Simulation summary

## polar dissociation of an isolated TaCl$_5$(AsH$_3$) molecule to TaCl$_5$⁻ and AsH$_3$⁺ by electron impact
CCSD(T)//ωB97X-D3(BJ) results
remark: not checked against measurements
thermochemical reaction threshold ΔE(0 K): 7.58 eV

## gas-phase dissociative electron attachment e⁻ + LaCl2(NHtBu) → LaCl(NHtBu) + Cl⁻
B2GP-PLYP-D3(BJ)//ωB97X-D3(BJ) results
remark: not checked against measurements
thermochemical reaction threshold ΔE(0 K): 1.82 eV

## the gas-phase dissociative ionization e⁻ + Cr(C6H6) → Cr⁺ + C6H6 + 2 e⁻
CCSD(T)//ωB97X-D3(BJ) results
remark: not checked against measurements
thermochemical reaction threshold ΔE(0 K): 7.09 eV

## gas-phase dissociative ionization e⁻ + CoFCl(tmeda) → CoFCl + tmeda⁺ + 2 e⁻, tmeda: tetramethylethylenediamine
ωB97M-V//ωB97X-D3(BJ) results
remark: not checked against measurements
thermochemical reaction threshold ΔE(0 K): 9.51 eV

## gas-phase dissociative ionization e⁻ + CrO2Et2 → Cr(O)Et2⁺ (rearranged) + O + 2 e⁻
ωB97M-V//ωB97X-D3(BJ) results
remark: not checked against measurements; unsure, as CCSD(T) disagrees; the double hybrid and the other functionals disagree
thermochemical reaction threshold ΔE(0 K): 12.13 eV

## the gas-phase dissociative ionization e⁻ + Sc(OH)(OiPr)2 → Sc(OiPr)2⁺ + OH + 2 e⁻
ωB97M-V//ωB97X-D3(BJ) results
remark: not checked against measurements
thermochemical reaction threshold ΔE(0 K): 10.92 eV

## gas-phase dissociative ionization e⁻ + LaPhCl2 → LaPhCl⁺ + Cl + 2 e⁻
PBE0-D3(BJ)//ωB97X-D3(BJ) results
remark: not checked against measurements
thermochemical reaction threshold ΔE(0 K): 10.53 eV

## gas-phase dissociative ionization e⁻ + Ru(CO)(tBu-dad) → Ru(CO) + tBu-dad⁺ + 2 e⁻, tBu-dad: 1,4-di-tert-butyl-1,4-diazabutadiene
r²SCAN-D4//ωB97X-D3(BJ) results
remark: not checked against measurements; a ground state's spin is unsure
thermochemical reaction threshold ΔE(0 K): 11.07 eV

## the gas-phase dissociative ionization e⁻ + P(NH2)(OtBu)2 → P(OtBu)2 + NH2⁺ + 2 e⁻
r²SCAN-D4//ωB97X-D3(BJ) results
remark: not checked against measurements
thermochemical reaction threshold ΔE(0 K): 14.42 eV

## gas-phase dissociative electron attachment e⁻ + NbPhCl4 → NbCl4⁻ + Ph
PBE0-D3(BJ)//ωB97X-D3(BJ) results
remark: not checked against measurements
thermochemical reaction threshold ΔE(0 K): -0.48 eV

## gas-phase dissociative electron attachment e⁻ + ZrCl3(OEt) → ZrCl3 + OEt⁻
CCSD(T)//ωB97X-D3(BJ) results
remark: not checked against measurements
thermochemical reaction threshold ΔE(0 K): 3.49 eV

## gas-phase dissociative electron attachment e⁻ + TaCl3(OiPr)2 → TaCl3(OiPr)⁻ + OiPr
ωB97M-V//ωB97X-D3(BJ) results
remark: not checked against measurements; spin-contaminated
thermochemical reaction threshold ΔE(0 K): 2.69 eV

## gas-phase dissociative ionization e⁻ + Hf(NiPr2)(OMe)3 → Hf(NiPr2)(OMe)2⁺ (rearranged) + OCH3 + 2 e⁻
PBE0-D3(BJ)//ωB97X-D3(BJ) results
remark: not checked against measurements
thermochemical reaction threshold ΔE(0 K): 10.19 eV

## dissociative (e,2e) reaction of gas-phase VCl$_3$(NiPr$_2$) leading to neutral VCl$_3$ and structurally rearranged NiPr$_2$⁺
B2GP-PLYP-D3(BJ)//ωB97X-D3(BJ) results
remark: not checked against measurements; spin-contaminated
thermochemical reaction threshold ΔE(0 K): 6.96 eV

## gas-phase dissociative electron attachment e⁻ + SnMe2(CF3) → SnMe(CF3) + CH3⁻
CCSD(T)//ωB97X-D3(BJ) results
remark: not checked against measurements
thermochemical reaction threshold ΔE(0 K): 1.52 eV

## gas-phase ion-pair formation e⁻ + BMe2(OPh) → BMe2⁺ + OPh⁻ + e⁻
CCSD(T)//ωB97X-D3(BJ) results
remark: not checked against measurements
thermochemical reaction threshold ΔE(0 K): 8.93 eV